hexagonal TaW3S2Se6 (P-6m2), neutral interstitial S (S_i), 48-atom cell, chemical potentials of the pure elements by optPBE-vdW (remark: doubtful: it includes the strain energy of another functional's geometry) → energy of formation 2.10 eV
rhombohedral yttrium scandate (R3), substitutional Ti impurity at the Sc site (Ti_Sc) (site 2 of 2), 1 of 8 replaced by r2SCAN+rVV10 → energy of substitution 2.06 eV
monoclinic Ag3MnF7 (Cm) by PBEsol → total magnetic moment per atom 0.27 Bohr magnetons per atom
Pt2AuAg8 (C2/m) by r²SCAN → E_f -0.03 eV atom⁻¹
tetragonal W8Cr (I4/mmm) by optB86b-vdW (remark: doubtful: it includes the strain energy of another functional's geometry) → E_f 0.03 eV atom⁻¹
monoclinic TaNb4N5 (Cm) by optB88-vdW → density of electronic states g(E) within roughly 0.4 eV on either side of the Fermi level 0.147 states/eV per atom
tetragonal Fe5B2Si (I4/mcm) by PBEsol+DMFT → largest screened d-shell local moment in the paramagnetic phase 1.142 Bohr magnetons, max. instantaneous d moment 2.027 Bohr magnetons
rhombohedral Ti2SnN (R3m) by r²SCAN → a-axis lattice constant 3.093 Å, c-axis length 20.69 Å, mass per unit volume 6.642 g/cc, mean nearest-neighbour distance 2.310 Å, minimum nearest-neighbour distance 2.103 Å